Pt_2 cluster adsorbed on Rh(111), unreacted with the surface | r2SCAN+rVV10 (remark: this method missed its lab check; the slab's magnetism may be an artefact) | energy of the heaped or upright form relative to the flat-lying form 2.42 eV
4-atom Sn cluster on the bare TiC(100) surface, unreacted with the surface | DFT (PBEsol) (remark: the same calculation in r2SCAN+rVV10 missed its lab check) | energy of the heaped or upright form relative to the flat-lying form 2.32 eV
a 5-atom Pd cluster on monolayer MoSe2, unreacted with the surface | DFT (PBEsol) (remark: the same calculation in r2SCAN+rVV10 missed its lab check) | energy of the heaped or upright form relative to the flat-lying form -0.26 eV
a 4-atom Ni cluster on Pt(111), unreacted with the surface | RPBE (remark: the same calculation in r2SCAN+rVV10 missed its lab check) | energy of the heaped or upright form relative to the flat-lying form 0.52 eV
a 2-atom Au cluster on β-Si3N4(10-10) with 4.5 NH2 and 4.5 NH per nm², unreacted with the surface | rev-vdW-DF2 (remark: the same calculation in r2SCAN+rVV10 missed its lab check; may include a change of the surface itself) | energy of the heaped or upright form relative to the flat-lying form 0.70 eV
Sb_4 on hydroxylated m-HfO2(-111) (2.3 terminal and 2.3 bridging OH groups per nm²), unreacted with the surface | DFT (PBEsol) (remark: the same calculation in r2SCAN+rVV10 missed its lab check; the flat form isn't level) | energy of the heaped or upright form relative to the flat-lying form -0.98 eV
monolayer MoTe2 with an adsorbed Pd_6 cluster, unreacted with the surface | r2SCAN+rVV10 (remark: this method missed its lab check) | energy of the heaped or upright form relative to the flat-lying form 0.00 eV
4-atom W cluster on bare hexagonal La2O3(0001), unreacted with the surface | rev-vdW-DF2 (remark: the same calculation in r2SCAN+rVV10 missed its lab check) | energy of the heaped or upright form relative to the flat-lying form 0.70 eV
a 5-atom Re cluster on Co(0001), unreacted with the surface | r2SCAN+rVV10 (remark: this method missed its lab check; the program warned about an electronic state) | energy of the heaped or upright form relative to the flat-lying form -0.16 eV
3-atom Mg cluster on Si(100)-(2×1):H with one H on each dimer atom, unreacted with the surface | DFT (PBEsol) (remark: the same calculation in r2SCAN+rVV10 missed its lab check) | energy of the heaped or upright form relative to the flat-lying form 0.22 eV
5-atom Pt cluster on the bare NiAl(110) surface, unreacted with the surface | RPBE (remark: the same calculation in r2SCAN+rVV10 missed its lab check; a larger cell may hold a lower, longer shape; rests on an intact structure that is metastable against reacting with the surface) | energy of the heaped or upright form relative to the flat-lying form 0.79 eV
Mg_2 on NH-terminated TiN(111), NH filling every site of the next N layer, unreacted with the surface | r2SCAN+rVV10 (remark: this method missed its lab check; an idealized termination) | energy of the heaped or upright form relative to the flat-lying form 1.11 eV
a 6-atom Pd cluster on bare GaAs(110), unreacted with the surface | r2SCAN+rVV10 (remark: this method missed its lab check; an atom lies within the surface; a larger cell may hold a lower, longer shape; rests on an intact structure that is metastable against reacting with the surface; the flat form isn't level) | energy of the heaped or upright form relative to the flat-lying form -0.77 eV
3-atom Zn cluster on the bare GaN(10-10) surface, unreacted with the surface | rev-vdW-DF2 (remark: the same calculation in r2SCAN+rVV10 missed its lab check; the flat form isn't level) | energy of the heaped or upright form relative to the flat-lying form 0.45 eV
6-atom Pd cluster on the bare TaC(100) surface, unreacted with the surface | DFT (PBEsol) (remark: the same calculation in r2SCAN+rVV10 missed its lab check) | energy of the heaped or upright form relative to the flat-lying form 0.28 eV
a 4-atom Sb cluster on Ir(111), unreacted with the surface | RPBE (remark: the same calculation in r2SCAN+rVV10 missed its lab check) | energy of the heaped or upright form relative to the flat-lying form 2.82 eV
4-atom In cluster on bare C54-TiSi2(001), unreacted with the surface | DFT (PBEsol) (remark: the same calculation in r2SCAN+rVV10 missed its lab check; the thin slab distorts; the surface is metastable, as it has a lower form) | energy of the heaped or upright form relative to the flat-lying form 0.77 eV
a 4-atom Mn cluster on bare WC(0001), ending in W, unreacted with the surface | DFT (PBEsol) (remark: the same calculation in r2SCAN+rVV10 missed its lab check) | energy of the heaped or upright form relative to the flat-lying form 1.17 eV